{"compound": "AlInGa2O4F4", "space_group": "Amm2", "method": "DFT (PBEsol)", "G_H [GPa]": 49.27, "Young's modulus E in the Hill approximation [GPa]": 130.3, "highest zone-center phonon frequency of the computed cell [cm^-1]": 738.7, "energy of mixing ΔE_mix (reference states: AlGa₃O₄F₄ and AlIn₃O₄F₄, both in space group P3m1) [meV/atom]": 26.40, "Poisson's ratio (Hill)": 0.322, "longitudinal sound velocity v_l (polycrystalline) [km s⁻¹]": 6.243}
{"compound": "InCdBiBr6", "space_group": "P312", "method": "EV93", "directionally averaged hole effective mass (harmonic mean) [m₀]": 0.755}